Simulation summary

amorphous GaZnO_x (Ga/Zn = 5/1), Ga atom (bonded to 5 O at 1.83 to 2.19 Å), defect-free, melt-quenched sample 4 by LAK on r2SCAN geometries (remark: such values missed their lab check; a learned potential made the glass) => ⁷¹Ga NMR quadrupolar coupling parameter C_Q 19.9 MHz
amorphous GaZnO_x (Ga/Zn = 2/1), Ga atom (bonded to 4 O; 3.54 Å from the defect) at an O vacancy (charge 0; the missing O was bonded to 3 Ga; nearest metals Ga at 1.4 Å, Ga at 1.6 Å, Ga at 2.0 Å, Zn at 3.4 Å and Ga at 3.5 Å) by HSE06 on r2SCAN geometries (remark: such values missed their lab check; a learned potential made the glass; the sign means little, as η is near 1) => ⁷¹Ga NMR quadrupolar coupling parameter C_Q -8.2 MHz
amorphous In-Ga oxide (In:Ga = 1:5), Ga atom (bonded to 4 O; 1.38 Å from the defect) at an O vacancy (charge +2; the missing O was bonded to 3 Ga; nearest metals Ga at 1.4 Å, Ga at 2.2 Å, Ga at 2.4 Å, Ga at 3.4 Å and Ga at 3.5 Å) by LAK on r2SCAN geometries (remark: such values missed their lab check; a learned potential made the glass; the structure isn't a minimum in HSE06; includes a lasting rearrangement of the glass) => ⁷¹Ga NMR quadrupolar coupling parameter C_Q -14.5 MHz